Simulation summary

With optB88-vdW//r2SCAN+rVV10, we obtain for an inhibitor layer of 1-hexyne (bound by BuCCH + H* → C6H11*) on non-crystalline SiO2 with 4.1 surface OH groups per square nanometer (1.45 nm² cell) (remark: r2SCAN+rVV10 missed its lab check on layers' densities and losses; one patch of a glass that a learned potential made; the slab has a lower form; this layer may not form) an areal density at saturation (limit: no sites left, or further molecules bound more than 0.7 eV less strongly than the first) of 3.4 molecules per nm². Calculations on the B interstitial (B_{i}) in alpha-As2Se3 with DD-RSH-CAM (remark: a lower state may be missing; this method missed its lab check) yield a (+1/0) charge transition level above the VBM of 1.16 eV, a donor ionization energy (+1/0) of 1.02 eV, an acceptor ionization energy (0/−1) of 1.41 eV and a (0/−1) charge transition level below the CBM of 0.78 eV. With r2SCAN ΔSCF on HSE06 geometries, we obtain for an O atom (bonded to 1 Si at 1.68 Å and 2 Al at 1.84 to 2.10 Å; 1.8 Å from the defect's centre; 1.2 Å into the amorphous Al2O3 from the interface) at an O vacancy (charge 0; 0.2 Å into the amorphous Al2O3 from the interface) in a stack of Al2O3-on-silicon system with (001) substrate orientation (remark: atoms' shifts narrowly missed their lab check; one small model of the interface; includes a wider rearrangement of the stack) an oxygen 1s binding energy minus its average over the interior of the amorphous Al2O3 lacking the defect of -0.20 eV. Calculations on F adsorbed on Al/Co-terminated CoAl(110) (1.5 F atoms/nm², most stable site) with r2SCAN+rVV10 on rescaled rev-vdW-DF2 geometries (remark: the same calculation in rev-vdW-DF2 missed its lab check on pure metals; the slab may have a lower magnetic state) yield an adsorption energy (F taken from gaseous HF minus ½ H2, negative if exothermic) of -1.03 eV. With r2SCAN+rVV10, we obtain for wurtzite-type Zn0.67Mg0.33O with strontium substituted on 4.17% of the cation sites (stress-free, one quasi-random Zn30Mg16Sr2O48 cell) (remark: the same calculation in HSE06 missed its lab check) a calculated E_gap (counting any defect levels) of 2.11 eV. With HISS, we obtain for Al-site Ca (Ca_{Al}) in corundum (Al2O3) (net spin 1 μB at charge 0 and 0 μB at charge -1) (remark: this method missed its lab check) an acceptor ionization energy (0/−1) of 1.40 eV and a (0/−1) charge transition level below the CBM of 8.05 eV. With LC-ωPBE-D3(BJ)/SMD//B3LYP-D4, we obtain for the cleavage of the Ga–P bond by aqueous OH⁻ in the Ga(OH)2(H2O)-PH2 cluster model of GaP (1 further explicit water, etchant at 1 mol/L, hydrolysis) (remark: this method missed its lab check; the change with temperature is unreliable; the metal has fewer neighbors than in many solids, so may react far more easily than its film; the metal may hold too few waters; with so few waters the separated reactants lie too high, so the etchant seems too reactive; ωB97M-V's barriers on metals are below measured ones) a log10 of the Eyring rate constant per bond (s⁻¹) at 80 °C and 1 M etchant of -3.1. With r2SCAN+rVV10, we obtain for a ferroelectric Pca2_1 Hf0.5Zr0.5O2(001) film sandwiched between W(110) electrodes under short-circuit conditions (8 cation planes thick, ordered alloy, bcc W strained to fit the film, single domain, polarization counted from cubic fluorite, with Si in place of all the outermost cations at its top interface, polarized away from the top interface, at the interface that the polarization points toward) (remark: not checked against measurements; an interface reacted) an areal density of Hf(film)–W(electrode) contacts of 15.1 per nm², a shortest distance from a film hafnium atom to an electrode tungsten atom of 2.85 Å and an average Hf–W contact length (Hf in the film, W in the electrode) of 3.31 Å.